DFT results

Within HSE06, a neutral O interstitial in Rb2CdZn2O4 (space group C2/m) (36-atom supercell, referenced to the pure elements) (remark: doubtful: it includes the strain energy of another functional's geometry) is found to have a defect formation energy of 0.8 eV.